r2SCAN with HSE06 band edges run on NbAlBaO₅ (C2/c), interstitial O (Oᵢ) (remark: further charges may be stable) finished: unpaired-electron count n_unp at a net charge of +2 = 0.00, unpaired-electron count n_unp at a net charge of +1 = 1, unpaired-electron count n_unp at a net charge of 0 = 0.00, unpaired-electron count n_unp at a net charge of -2 = 0.00
HSE06 run on In₂BaP₂(0 0 1) surface (P2₁/m), Ba termination above In, from the bulk band edges finished: EA = 2.66 eV
r2SCAN run on NiMgGe(1 0 1) surface (Pnma), Mg₂Ge termination above Ni finished: workfunction = 3.66 eV
DD-RSH-CAM run on Sc2TeSe2 (Immm), F on Te's site finished: (1+/0) CTL above the VBM = 1.50 eV, (1+/0) CTL below the CBM = 0.02 eV
r2SCAN run on In₃Zr(1 1 2) surface (I4/mmm), In3Zr termination above In3Zr finished: workfunction = 3.90 eV
r2SCAN run on PdMnGe(11-21) surface (P-62m), PdGe termination above Mn finished: workfunction = 4.67 eV
r2SCAN run on dinickel phosphide (P-62m), dilute solid solution of silicon (remark: it replaces P; with a chemical potential of -0.6 eV for the replaced atom) finished: ΔH_sol (elemental solute reference) = -0.81 eV
HSE06 run on CaF2 (Fm-3m), Y on Ca's site next to Y on Ca's site finished: binding energy of the complex for (Y_Ca–Y_Ca)²⁺ formed from Y_Ca¹⁺ + Y_Ca¹⁺ (energy cost of separating the pair) = -0.50 eV